Calculated properties

Crystal  Symmetry  Method  Result
tetragonal RuMnLaSi2  I-4m2  r2SCAN  N(EF) 0.29 per eV per atom
triclinic C10H8Cl2CuN2  P-1  r²SCAN+rVV10  net spin moment 0.0 Bohr magnetons per atom
monoclinic Pm2CeRb3S6  C2/m  r²SCAN+rVV10  Ce site magnetic moment without the 4f moments on Pm 0.99 μ_B
tetragonal Ga2ZnFeBa  P4/mmm  r2SCAN  Vzz at the Ba nucleus 0.78 ×10²¹ V/m²; EFG asymmetry parameter η at the Ba site 0.00; magnitude of the Ba quadrupole coupling constant 4.45 MHz; position of the highest-frequency peak in the barium NQR spectrum 2.23 MHz; Vzz at the Fe nucleus -1.55 ×10²¹ V/m²; EFG asymmetry parameter η at the Fe site 0.00